First-principles data

1. SiO₂(101) (α-cristobalite, 4.9 single silanols/nm²), reaction O-AlMeCl* + H2O2 → O-AlCl(OMe)* + H2O (oxidant's insertion; following O-H* + AlMe2Cl → O-AlMeCl* + CH4; the grafted Al is bonded to one O and one OH of the surface), calculated in a cell of 1.63 square nanometers: rev-vdW-DF2//r²SCAN+rVV10 (remark: not checked against measurements) E_ads before reaction (negative = bound) -0.86 eV, energy of reaction ΔEr (reactants and products both separated) -3.64 eV, reaction energy at the best site found, after byproduct desorption and relative to the separated reactants -3.80 eV, reaction energy from isolated reactants to adsorbed products (before desorption) -4.15 eV, desorption energy of the gaseous byproduct 0.51 eV